Calculated properties

Compound & Space group & Functional & Result \\
\hline
PbC2NH8I2Br & P1 & HSE06 with spin-orbit coupling & HSE06 k-linear spin-splitting coefficient at the CBM 2.32 eV Å; overall uniaxial spin fraction at the conduction band minimum in HSE06 52 %; difference between the minimum direct gap and the fundamental gap (HSE06+SOC) 0.01 eV; HSE06 overall share of valence-band-edge spins along a single axis 81 %; ΔE_valley (VBM, HSE06) 0.000 meV; HSE06 Rashba fraction of the CBM spin texture 47 % \\
F3 Pb1 Rb1 & R3c, no. 161 & HSE06 with spin-orbit coupling & HSE06 k-linear spin-splitting coefficient at the CBM 1.35 eV Å; overall uniaxial spin fraction at the conduction band minimum in HSE06 50 %; difference between the minimum direct gap and the fundamental gap (HSE06+SOC) 0.04 eV; HSE06 overall share of valence-band-edge spins along a single axis 50 %; ΔE_valley (VBM, HSE06) 0.000 meV; HSE06 Rashba fraction of the CBM spin texture 100 % \\
SnGeTeS & R3m & HSE06 with spin-orbit coupling & HSE06 k-linear spin-splitting coefficient at the CBM 1.22 eV Å; overall uniaxial spin fraction at the conduction band minimum in HSE06 41 %; difference between the minimum direct gap and the fundamental gap (HSE06+SOC) 0.14 eV; HSE06 overall share of valence-band-edge spins along a single axis 50 %; ΔE_valley (VBM, HSE06) 0.000 meV \\
Au1 Bi1 Pb3 S5 & R3m, no. 160 & HSE06 with spin-orbit coupling & HSE06 k-linear spin-splitting coefficient at the CBM 0.23 eV Å; overall uniaxial spin fraction at the conduction band minimum in HSE06 50 %; difference between the minimum direct gap and the fundamental gap (HSE06+SOC) 0.20 eV; HSE06 overall share of valence-band-edge spins along a single axis 43 %; ΔE_valley (VBM, HSE06) 0.000 meV; HSE06 Rashba fraction of the CBM spin texture 100 % \\